Relaxed structures from a DFT study of the ligand transfer F* + GaCl3 → Cl* + GaFCl2, which hands Cl to a top Zr atom (originally bonded to 6 F) on β-ZrF4(100)

They can include metastable forms and reference structures, such as a clean host or a free molecule. Learned potentials proposed many of the starting structures, and made any amorphous part.

A slab (Cl3F128GaZr32), relaxed in r2SCAN+rVV10 with the first 54 atoms held:
164
Lattice="12.5928 0 0 3.1541 12.1914 0 0 0 30" pbc="T T F"
F 8.293 0.229 6.013
F 3.203 1.425 6
F 3.574 6.325 6.014
F 11.076 7.521 6
F 10.513 4.226 6.604
F 6.764 6.041 6.618
F 5.794 10.322 6.604
F 14.638 12.137 6.618
F 1.495 4.386 6.896
F 9.369 10.482 6.896
F 5.878 0.895 7.079
F 13.751 6.991 7.079
F 4.005 3.724 7.285
F 11.879 9.819 7.285
Zr 4.113 1.719 7.613
Zr 2.83 5.574 7.57
Zr 11.987 7.815 7.613
Zr 10.704 11.67 7.57
F 10.845 2.102 8.087
F 6.126 8.197 8.088
F 8.74 5.354 8.188
F 4.021 11.45 8.188
F 11.486 5.972 8.32
F 6.767 12.068 8.32
F 4.787 5.819 8.4
F 12.66 11.915 8.4
Zr 11.532 0.152 8.48
Zr 10.416 4.125 8.471
Zr 6.812 6.248 8.48
Zr 5.697 10.221 8.471
F 7.436 0.999 9.049
F 2.662 2.151 9
F 2.717 7.094 9.049
F 10.536 8.247 9.001
F 0.376 1.393 9.327
F 5.309 2.244 9.284
F 8.855 3.015 9.265
F 12.305 3.808 9.312
F 6.688 4.335 9.289
F 8.249 7.488 9.327
F 13.182 8.34 9.285
F 4.135 9.111 9.265
F 7.586 9.904 9.312
F 14.561 10.431 9.289
F 2.225 4.56 9.396
F 10.1 10.656 9.396
F 10.72 0.757 10.428
Zr 7.088 2.545 10.386
Zr 1.327 2.974 10.4
F 10.132 5.055 10.414
F 6.001 6.853 10.428
Zr 2.369 8.641 10.386
Zr 9.201 9.069 10.4
F 5.413 11.15 10.414
F 1.833 1.197 11.447
F 14.091 7.046 11.439
F 9.702 7.284 11.447
F 6.205 0.964 11.457
F 8.64 1.645 11.492
F 3.1 3.347 11.488
F 8.027 4.055 11.463
F 3.924 7.742 11.486
F 10.96 9.425 11.499
F 3.31 10.153 11.458
F 8.66 10.744 11.529
F 12.278 2.463 11.562
F 5.62 3.475 11.554
F 13.403 4.638 11.552
F 7.561 8.556 11.562
F 13.5 9.577 11.557
Zr 9.383 5.391 12.343
Zr 4.659 11.487 12.343
F 12.209 0.1 12.362
Zr 10.609 1.465 12.365
F 10.287 3.486 12.392
F 7.496 6.195 12.37
Zr 5.889 7.564 12.37
F 5.575 9.589 12.39
F 12.962 11.785 12.744
F 5.099 5.684 12.759
F 11.391 5.681 12.771
F 6.667 11.785 12.774
F 2.698 5.194 13.142
F 12.477 7.883 13.124
F 10.556 11.257 13.102
F 4.617 1.79 13.196
Zr 4.298 3.817 13.168
Zr 13.405 5.998 13.161
Zr 12.177 9.915 13.174
Zr 8.675 12.068 13.161
F 1.498 0.658 13.959
F 6.917 1.218 13.991
F 9.293 1.786 13.984
F 2.635 2.856 14.003
F 6.247 3.642 14.046
F 8.621 4.335 14.031
F 9.394 6.755 13.963
F 2.174 7.372 13.981
F 4.573 7.892 13.968
F 8.388 10.114 14.019
F 3.888 10.433 14.015
F 11.806 1.871 14.081
F 13.071 4.075 14.057
F 7.09 7.964 14.078
F 10.577 8.925 14.094
F 14.073 9.749 14.094
F 4.865 0.138 15.101
Zr 0.983 2.322 15.134
Zr 7.798 2.709 15.1
F 4.189 4.576 15.111
F 12.72 6.321 15.103
Zr 8.859 8.395 15.145
Zr 3.11 8.835 15.143
F 12.018 10.767 15.087
F 9.644 3.207 16.063
F 4.886 9.257 16.108
F 0.269 0.688 16.245
F 2.65 1.486 16.17
F 6.026 2.205 16.164
F 1.893 3.909 16.243
F 8.059 6.746 16.187
F 3.521 7.016 16.178
F 8.269 1.007 16.271
F 10.468 7.519 16.27
F 13.965 8.313 16.253
F 9.767 9.974 16.262
F 12.179 3.055 16.474
F 7.426 4.179 16.546
F 7.453 9.146 16.474
F 15.27 10.37 16.497
Zr 11.235 11.236 17.045
Zr 4.493 1.105 17.053
Zr 3.357 5.131 17.055
Zr 12.386 7.232 17.05
F 11.523 5.331 17.177
F 5.427 5.689 17.198
F 6.691 11.472 17.202
F 13.288 11.667 17.194
F 11.97 9.282 17.327
F 4.098 3.197 17.366
F 14.098 6.062 17.433
F 9.381 12.15 17.372
Zr 10.61 3.568 17.829
Zr 7.328 5.731 17.911
Zr 15.212 11.894 17.934
Zr 6.003 9.548 17.961
F 11.121 1.553 18.169
F 9.307 5.307 18.169
F 4.426 10.933 18.213
F 7.11 7.64 18.471
F 4.639 8.343 18.553
F 9.028 2.892 18.651
F 4.452 1.138 18.924
F 3.483 5.227 18.92
F 12.173 7.2 18.917
F 11.315 11.294 18.916
Cl 1.219 1.384 19.208
F 11.826 3.816 19.44
F 6.876 4.907 19.531
F 14.637 11.133 19.546
F 6.838 10.116 19.55
Ga 12.798 2.705 20.727
Cl 1.602 4.017 21.572
Cl 11.218 1.69 21.671

A slab (Cl3F128GaZr32), relaxed in r2SCAN+rVV10 with the first 54 atoms held:
164
Lattice="12.5928 0 0 3.1541 12.1914 0 0 0 30" pbc="T T F"
F 8.293 0.229 6.013
F 3.203 1.425 6
F 3.574 6.325 6.014
F 11.076 7.521 6
F 10.513 4.226 6.604
F 6.764 6.041 6.618
F 5.794 10.322 6.604
F 14.638 12.137 6.618
F 1.495 4.386 6.896
F 9.369 10.482 6.896
F 5.878 0.895 7.079
F 13.751 6.991 7.079
F 4.005 3.724 7.285
F 11.879 9.819 7.285
Zr 4.113 1.719 7.613
Zr 2.83 5.574 7.57
Zr 11.987 7.815 7.613
Zr 10.704 11.67 7.57
F 10.845 2.102 8.087
F 6.126 8.197 8.088
F 8.74 5.354 8.188
F 4.021 11.45 8.188
F 11.486 5.972 8.32
F 6.767 12.068 8.32
F 4.787 5.819 8.4
F 12.66 11.915 8.4
Zr 11.532 0.152 8.48
Zr 10.416 4.125 8.471
Zr 6.812 6.248 8.48
Zr 5.697 10.221 8.471
F 7.436 0.999 9.049
F 2.662 2.151 9
F 2.717 7.094 9.049
F 10.536 8.247 9.001
F 0.376 1.393 9.327
F 5.309 2.244 9.284
F 8.855 3.015 9.265
F 12.305 3.808 9.312
F 6.688 4.335 9.289
F 8.249 7.488 9.327
F 13.182 8.34 9.285
F 4.135 9.111 9.265
F 7.586 9.904 9.312
F 14.561 10.431 9.289
F 2.225 4.56 9.396
F 10.1 10.656 9.396
F 10.72 0.757 10.428
Zr 7.088 2.545 10.386
Zr 1.327 2.974 10.4
F 10.132 5.055 10.414
F 6.001 6.853 10.428
Zr 2.369 8.641 10.386
Zr 9.201 9.069 10.4
F 5.413 11.15 10.414
F 6.212 0.956 11.448
F 1.832 1.193 11.447
F 14.08 7.049 11.44
F 8.643 1.649 11.489
F 3.087 3.34 11.511
F 8.029 4.057 11.456
F 13.391 4.642 11.54
F 9.707 7.288 11.452
F 3.92 7.737 11.486
F 10.969 9.437 11.48
F 13.49 9.577 11.537
F 3.308 10.15 11.465
F 8.672 10.741 11.542
F 12.282 2.461 11.567
F 5.625 3.474 11.566
F 7.564 8.555 11.563
Zr 9.38 5.387 12.34
Zr 4.664 11.49 12.346
F 12.214 0.099 12.37
Zr 10.611 1.466 12.373
F 10.291 3.489 12.394
F 7.493 6.195 12.365
Zr 5.885 7.562 12.365
F 5.574 9.585 12.377
F 12.963 11.785 12.743
F 5.091 5.685 12.752
F 11.388 5.681 12.775
F 6.668 11.781 12.779
F 2.689 5.173 13.143
F 10.564 11.275 13.12
F 4.608 1.787 13.162
Zr 4.302 3.818 13.188
Zr 13.401 5.983 13.156
F 12.48 7.884 13.153
Zr 12.176 9.913 13.152
Zr 8.681 12.086 13.162
F 2.186 7.362 13.949
F 1.506 0.669 13.971
F 6.903 1.251 13.99
F 9.29 1.79 13.975
F 13.091 4.032 14.041
F 8.604 4.335 14.018
F 9.382 6.741 13.965
F 4.576 7.893 13.971
F 10.528 8.93 14.008
F 14.105 9.752 14.025
F 8.366 10.147 14.031
F 3.918 10.434 14.022
F 11.804 1.854 14.1
F 2.688 2.846 14.094
F 6.219 3.648 14.089
F 7.092 7.967 14.072
F 4.848 0.177 15.111
Zr 7.822 2.726 15.134
F 4.185 4.647 15.119
F 12.755 6.274 15.093
Zr 8.868 8.407 15.108
Zr 3.075 8.831 15.105
F 12.038 10.684 15.084
Zr 0.976 2.31 15.166
F 9.606 3.198 16.088
F 4.918 9.246 16.087
F 8.244 0.959 16.215
F 6.066 2.204 16.22
F 8.076 6.794 16.215
F 3.496 7.057 16.192
F 10.49 7.554 16.206
F 13.908 8.309 16.18
F 9.768 9.983 16.236
F 0.27 0.669 16.288
F 2.631 1.457 16.251
F 1.895 3.909 16.272
F 7.449 9.167 16.434
F 15.231 10.355 16.426
F 12.182 3.034 16.506
F 7.396 4.236 16.558
Zr 12.37 7.208 17.045
Zr 11.247 11.225 17.036
Zr 4.508 1.115 17.058
Zr 3.358 5.15 17.057
F 11.469 5.343 17.104
F 13.282 11.751 17.115
F 5.425 5.759 17.217
F 4.124 3.211 17.343
F 6.751 11.429 17.25
F 14.099 6.078 17.438
F 11.965 9.282 17.354
F 9.38 12.137 17.408
Zr 10.657 3.559 17.939
Zr 7.339 5.775 17.922
Zr 5.967 9.514 17.854
Zr 15.174 11.837 17.947
F 4.407 10.865 18.041
F 9.274 5.301 18.217
F 11.257 1.519 18.297
F 7.135 7.753 18.482
F 4.648 8.307 18.5
F 9.025 2.816 18.619
F 4.359 1.127 18.931
F 3.486 5.216 18.923
F 12.13 7.185 18.904
F 11.369 11.335 18.903
F 14.497 10.697 19.273
F 11.655 3.966 19.485
F 6.835 5.054 19.573
F 6.376 10.373 19.659
Cl 1.041 0.83 19.78
Ga 5.345 11.452 20.961
Cl 4.025 9.957 21.636
Cl 3.663 0.211 22.111

A slab (Cl3F128GaZr32), relaxed in r2SCAN+rVV10 with the first 54 atoms held:
164
Lattice="12.5928 0 0 3.1541 12.1914 0 0 0 30" pbc="T T F"
F 8.293 0.229 6.013
F 3.203 1.425 6
F 3.574 6.325 6.014
F 11.076 7.521 6
F 10.513 4.226 6.604
F 6.764 6.041 6.618
F 5.794 10.322 6.604
F 14.638 12.137 6.618
F 1.495 4.386 6.896
F 9.369 10.482 6.896
F 5.878 0.895 7.079
F 13.751 6.991 7.079
F 4.005 3.724 7.285
F 11.879 9.819 7.285
Zr 4.113 1.719 7.613
Zr 2.83 5.574 7.57
Zr 11.987 7.815 7.613
Zr 10.704 11.67 7.57
F 10.845 2.102 8.087
F 6.126 8.197 8.088
F 8.74 5.354 8.188
F 4.021 11.45 8.188
F 11.486 5.972 8.32
F 6.767 12.068 8.32
F 4.787 5.819 8.4
F 12.66 11.915 8.4
Zr 11.532 0.152 8.48
Zr 10.416 4.125 8.471
Zr 6.812 6.248 8.48
Zr 5.697 10.221 8.471
F 7.436 0.999 9.049
F 2.662 2.151 9
F 2.717 7.094 9.049
F 10.536 8.247 9.001
F 0.376 1.393 9.327
F 5.309 2.244 9.284
F 8.855 3.015 9.265
F 12.305 3.808 9.312
F 6.688 4.335 9.289
F 8.249 7.488 9.327
F 13.182 8.34 9.285
F 4.135 9.111 9.265
F 7.586 9.904 9.312
F 14.561 10.431 9.289
F 2.225 4.56 9.396
F 10.1 10.656 9.396
F 10.72 0.757 10.428
Zr 7.088 2.545 10.386
Zr 1.327 2.974 10.4
F 10.132 5.055 10.414
F 6.001 6.853 10.428
Zr 2.369 8.641 10.386
Zr 9.201 9.069 10.4
F 5.413 11.15 10.414
F 14.097 7.044 11.433
F 9.71 7.29 11.442
F 6.203 0.96 11.456
F 1.831 1.193 11.46
F 8.64 1.644 11.489
F 3.097 3.34 11.495
F 8.027 4.058 11.455
F 13.399 4.639 11.544
F 3.923 7.742 11.482
F 10.959 9.435 11.5
F 13.495 9.583 11.548
F 3.31 10.154 11.456
F 8.667 10.749 11.531
F 12.283 2.461 11.569
F 5.623 3.464 11.566
F 7.561 8.559 11.562
Zr 9.383 5.391 12.336
F 12.21 0.098 12.366
Zr 10.612 1.464 12.368
F 10.287 3.482 12.386
F 7.498 6.201 12.362
Zr 5.881 7.562 12.37
F 5.574 9.59 12.391
Zr 4.661 11.486 12.352
F 12.959 11.781 12.745
F 5.1 5.678 12.75
F 11.388 5.67 12.767
F 6.667 11.783 12.803
F 2.697 5.192 13.133
F 12.465 7.877 13.084
F 10.562 11.253 13.128
F 4.613 1.783 13.213
Zr 4.298 3.816 13.179
Zr 13.404 5.996 13.153
Zr 12.178 9.907 13.161
Zr 8.685 12.075 13.163
F 9.397 6.769 13.949
F 1.485 0.641 13.997
F 6.93 1.24 13.973
F 9.305 1.782 13.975
F 2.637 2.849 14.021
F 8.607 4.345 14.005
F 2.16 7.373 13.982
F 4.559 7.887 13.965
F 8.388 10.099 13.996
F 3.871 10.422 14.005
F 11.815 1.85 14.102
F 6.229 3.643 14.074
F 13.085 4.068 14.056
F 7.075 7.959 14.074
F 10.609 8.932 14.131
F 14.042 9.746 14.092
F 4.941 0.124 15.131
Zr 7.824 2.725 15.109
F 4.176 4.605 15.107
F 12.694 6.331 15.073
Zr 8.841 8.388 15.132
F 12.023 10.806 15.119
Zr 0.979 2.325 15.155
Zr 3.096 8.839 15.156
F 9.609 3.214 16.045
F 4.884 9.244 16.105
F 8.284 0.951 16.234
F 2.674 1.479 16.192
F 6.085 2.173 16.207
F 8.036 6.748 16.169
F 3.498 7.035 16.199
F 13.926 8.315 16.241
F 9.735 10.046 16.217
F 1.913 3.897 16.256
F 10.422 7.556 16.286
F 0.313 0.687 16.383
F 12.193 3.083 16.453
F 7.39 4.216 16.514
F 7.46 9.144 16.468
F 15.243 10.38 16.459
Zr 12.361 7.211 17.033
Zr 11.216 11.222 16.987
Zr 4.516 1.113 17.064
Zr 3.356 5.14 17.062
F 11.477 5.357 17.106
F 5.402 5.713 17.212
F 6.767 11.463 17.19
F 4.136 3.206 17.347
F 11.913 9.291 17.293
F 14.077 6.058 17.411
F 13.203 11.64 17.373
F 9.45 12.162 17.503
Zr 10.626 3.583 17.903
Zr 7.326 5.727 17.914
F 11.106 1.551 18.039
Zr 6.003 9.563 17.954
Zr 15.208 11.905 17.994
F 4.47 10.989 18.128
F 9.287 5.352 18.195
F 7.064 7.64 18.456
F 8.961 2.895 18.58
F 4.605 8.42 18.591
F 4.383 1.146 18.93
F 3.445 5.211 18.93
F 12.162 7.241 18.901
F 11.277 11.081 19.016
F 11.656 3.892 19.45
F 6.832 4.892 19.516
Cl 14.289 9.91 19.488
F 6.871 10.118 19.531
F 12.69 0.392 19.626
Ga 12.477 10.798 20.536
Cl 9.722 0.609 21.043
Cl 11.507 9.336 21.677

A slab (ClF127Zr32), relaxed in r2SCAN+rVV10 with the first 54 atoms held:
160
Lattice="12.5928 0 0 3.1541 12.1914 0 0 0 30" pbc="T T F"
F 8.293 0.229 6.014
F 3.203 1.425 6
F 3.574 6.325 6.014
F 11.076 7.521 6
F 10.513 4.226 6.604
F 6.764 6.041 6.618
F 5.794 10.322 6.604
F 14.638 12.137 6.618
F 1.495 4.386 6.896
F 9.369 10.482 6.896
F 5.878 0.895 7.079
F 13.751 6.991 7.079
F 4.005 3.724 7.285
F 11.879 9.819 7.285
Zr 4.113 1.719 7.613
Zr 2.83 5.574 7.57
Zr 11.987 7.815 7.613
Zr 10.704 11.67 7.57
F 10.845 2.102 8.087
F 6.126 8.197 8.088
F 8.74 5.354 8.188
F 4.021 11.45 8.188
F 11.486 5.972 8.32
F 6.767 12.068 8.32
F 4.787 5.819 8.4
F 12.66 11.915 8.4
Zr 11.532 0.152 8.48
Zr 10.416 4.125 8.471
Zr 6.812 6.248 8.48
Zr 5.697 10.221 8.471
F 7.436 0.999 9.049
F 2.662 2.151 9
F 2.717 7.094 9.049
F 10.536 8.247 9.001
F 0.376 1.393 9.327
F 5.309 2.244 9.284
F 8.855 3.015 9.265
F 12.305 3.808 9.312
F 6.688 4.335 9.289
F 8.249 7.488 9.327
F 13.182 8.34 9.285
F 4.135 9.111 9.265
F 7.586 9.904 9.312
F 14.561 10.431 9.289
F 2.225 4.56 9.396
F 10.1 10.656 9.396
F 10.72 0.757 10.428
Zr 7.088 2.545 10.386
Zr 1.327 2.974 10.4
F 10.132 5.055 10.414
F 6.001 6.853 10.428
Zr 2.369 8.641 10.386
Zr 9.201 9.069 10.4
F 5.413 11.15 10.414
F 6.205 0.953 11.437
F 1.83 1.191 11.449
F 14.085 7.049 11.44
F 9.705 7.289 11.447
F 8.639 1.644 11.491
F 3.09 3.338 11.498
F 8.029 4.055 11.46
F 13.39 4.643 11.539
F 3.922 7.742 11.491
F 10.962 9.437 11.501
F 3.311 10.152 11.46
F 8.67 10.74 11.536
F 12.281 2.46 11.565
F 5.623 3.475 11.558
F 7.561 8.557 11.564
F 13.497 9.573 11.555
Zr 9.381 5.391 12.342
Zr 4.662 11.486 12.345
F 12.211 0.097 12.367
Zr 10.607 1.465 12.367
F 10.29 3.488 12.388
F 7.494 6.194 12.364
Zr 5.888 7.561 12.367
F 5.572 9.584 12.391
F 5.089 5.687 12.749
F 12.961 11.783 12.747
F 11.387 5.683 12.772
F 6.668 11.78 12.775
F 2.688 5.175 13.126
F 12.482 7.883 13.148
F 10.56 11.269 13.135
F 4.606 1.789 13.16
Zr 4.301 3.818 13.176
Zr 13.4 5.988 13.156
Zr 12.177 9.913 13.177
Zr 8.683 12.084 13.152
F 6.914 1.268 13.948
F 1.506 0.658 13.966
F 9.306 1.792 13.983
F 13.084 4.044 14.036
F 8.616 4.339 14.02
F 9.383 6.758 13.963
F 2.189 7.351 13.968
F 4.58 7.886 13.983
F 8.367 10.128 14.025
F 3.897 10.431 14.024
F 11.807 1.86 14.082
F 2.667 2.844 14.059
F 6.22 3.66 14.071
F 7.084 7.951 14.083
F 10.555 8.937 14.07
F 14.095 9.746 14.071
F 4.88 0.175 15.09
Zr 0.972 2.31 15.138
Zr 7.817 2.724 15.117
F 4.162 4.629 15.106
F 12.729 6.283 15.093
Zr 8.848 8.406 15.135
Zr 3.1 8.817 15.125
F 12.045 10.729 15.104
F 9.577 3.198 16.124
F 4.862 9.284 16.128
F 0.228 0.661 16.241
F 8.22 0.954 16.204
F 2.606 1.472 16.23
F 6.046 2.199 16.185
F 8.104 6.756 16.231
F 3.503 7.046 16.215
F 10.471 7.571 16.245
F 13.924 8.295 16.198
F 9.746 10.007 16.25
F 1.87 3.899 16.259
F 12.153 3.039 16.468
F 7.353 4.221 16.517
F 7.442 9.129 16.473
F 15.23 10.32 16.519
Zr 4.491 1.117 17.039
Zr 12.362 7.217 17.044
Zr 11.212 11.237 17.044
Zr 3.335 5.136 17.051
F 11.443 5.361 17.138
F 6.732 11.452 17.112
F 5.39 5.712 17.202
F 13.272 11.817 17.188
F 4.107 3.207 17.333
F 11.979 9.307 17.329
F 14.076 6.058 17.428
F 9.362 12.162 17.431
Zr 7.3 5.733 17.905
Zr 5.998 9.626 17.95
Zr 15.174 11.826 17.913
Zr 10.711 3.522 17.951
F 9.213 5.122 18.235
F 4.505 11.236 18.203
F 11.673 1.549 18.431
F 6.948 7.648 18.443
F 9.228 2.52 18.618
F 4.517 8.64 18.642
F 4.277 1.121 18.901
F 3.455 5.207 18.919
F 12.163 7.228 18.908
F 11.328 11.306 18.912
F 11.614 4.035 19.52
F 6.786 4.907 19.509
F 6.915 10.172 19.501
Cl 14.541 10.831 19.913

A slab (Cl3F128GaZr32), relaxed in r2SCAN+rVV10 with the first 54 atoms held:
164
Lattice="12.5928 0 0 3.1541 12.1914 0 0 0 30" pbc="T T F"
F 8.293 0.229 6.013
F 3.203 1.425 6
F 3.574 6.325 6.014
F 11.076 7.521 6
F 10.513 4.226 6.604
F 6.764 6.041 6.618
F 5.794 10.322 6.604
F 14.638 12.137 6.618
F 1.495 4.386 6.896
F 9.369 10.482 6.896
F 5.878 0.895 7.079
F 13.751 6.991 7.079
F 4.005 3.724 7.285
F 11.879 9.819 7.285
Zr 4.113 1.719 7.613
Zr 2.83 5.574 7.57
Zr 11.987 7.815 7.613
Zr 10.704 11.67 7.57
F 10.845 2.102 8.087
F 6.126 8.197 8.088
F 8.74 5.354 8.188
F 4.021 11.45 8.188
F 11.486 5.972 8.32
F 6.767 12.068 8.32
F 4.787 5.819 8.4
F 12.66 11.915 8.4
Zr 11.532 0.152 8.48
Zr 10.416 4.125 8.471
Zr 6.812 6.248 8.48
Zr 5.697 10.221 8.471
F 7.436 0.999 9.049
F 2.662 2.151 9
F 2.717 7.094 9.049
F 10.536 8.247 9.001
F 0.376 1.393 9.327
F 5.309 2.244 9.284
F 8.855 3.015 9.265
F 12.305 3.808 9.312
F 6.688 4.335 9.289
F 8.249 7.488 9.327
F 13.182 8.34 9.285
F 4.135 9.111 9.265
F 7.586 9.904 9.312
F 14.561 10.431 9.289
F 2.225 4.56 9.396
F 10.1 10.656 9.396
F 10.72 0.757 10.428
Zr 7.088 2.545 10.386
Zr 1.327 2.974 10.4
F 10.132 5.055 10.414
F 6.001 6.853 10.428
Zr 2.369 8.641 10.386
Zr 9.201 9.069 10.4
F 5.413 11.15 10.414
F 6.23 0.951 11.449
F 8.031 4.06 11.446
F 14.07 7.051 11.437
F 1.828 1.189 11.451
F 8.647 1.652 11.486
F 3.083 3.343 11.506
F 13.389 4.645 11.535
F 9.707 7.289 11.451
F 3.914 7.731 11.489
F 10.973 9.441 11.48
F 3.306 10.148 11.475
F 8.669 10.739 11.545
F 12.282 2.458 11.568
F 5.628 3.483 11.557
F 7.564 8.554 11.563
F 13.494 9.567 11.551
Zr 9.377 5.386 12.34
F 12.21 0.093 12.381
Zr 10.61 1.464 12.367
F 10.293 3.487 12.398
F 7.487 6.194 12.362
Zr 5.88 7.56 12.367
F 5.569 9.579 12.367
Zr 4.662 11.485 12.351
F 12.962 11.779 12.737
F 5.091 5.683 12.76
F 11.388 5.685 12.782
F 6.661 11.773 12.779
F 4.605 1.784 13.109
F 2.687 5.175 13.142
F 10.565 11.276 13.125
Zr 4.302 3.815 13.181
Zr 13.405 5.991 13.152
F 12.475 7.889 13.179
Zr 12.174 9.916 13.166
Zr 8.675 12.086 13.156
F 2.186 7.379 13.946
F 1.498 0.669 13.973
F 6.895 1.221 14.022
F 9.281 1.76 13.962
F 13.09 4.026 14.019
F 8.578 4.312 13.99
F 9.363 6.729 13.962
F 4.582 7.895 13.988
F 10.495 8.938 13.979
F 14.111 9.772 14.045
F 11.792 1.862 14.098
F 2.694 2.832 14.088
F 6.207 3.606 14.089
F 7.091 7.981 14.065
F 8.353 10.18 14.059
F 3.963 10.421 14.06
F 4.804 0.248 15.083
Zr 7.833 2.696 15.128
F 4.175 4.632 15.105
F 12.793 6.263 15.098
Zr 8.858 8.408 15.105
Zr 3.075 8.833 15.134
F 12.034 10.656 15.118
Zr 0.968 2.326 15.15
F 9.628 3.21 16.011
F 10.504 7.536 16.139
F 0.212 0.635 16.232
F 8.316 0.917 16.249
F 1.885 3.932 16.231
F 8.078 6.818 16.222
F 3.439 7.014 16.199
F 13.899 8.32 16.217
F 9.762 9.956 16.246
F 2.582 1.472 16.281
F 6.114 2.214 16.262
F 4.845 9.071 16.253
F 7.443 9.185 16.438
F 2.695 10.361 16.449
F 12.223 3.027 16.521
F 7.418 4.261 16.481
Zr 4.505 1.151 17.04
Zr 3.329 5.137 17.045
F 11.439 5.308 17.012
Zr 12.344 7.181 17.04
Zr 11.217 11.187 17.081
F 6.787 11.449 17.144
F 5.389 5.679 17.169
F 4.117 3.211 17.324
F 11.907 9.22 17.402
F 13.255 11.484 17.389
F 9.361 12.144 17.351
F 14.059 6.058 17.482
F 10.894 1.507 17.948
Zr 10.584 3.592 17.888
Zr 7.306 5.745 17.882
Zr 6.049 9.669 17.899
Zr 15.211 11.967 17.916
F 4.529 11.052 18.008
F 9.272 5.413 18.183
F 6.79 7.663 18.35
F 8.869 2.989 18.538
F 4.353 1.116 18.905
F 3.499 5.215 18.913
F 11.941 7.072 18.87
F 4.483 8.703 18.952
F 11.176 11.246 18.957
F 14.874 10.39 19.23
F 11.579 3.89 19.456
F 6.968 10.086 19.482
Cl 0.537 1.021 19.618
F 6.824 5.063 19.558
Ga 3.237 9.145 20.317
Cl 14.53 7.525 20.512
Cl 4.304 10.214 21.759
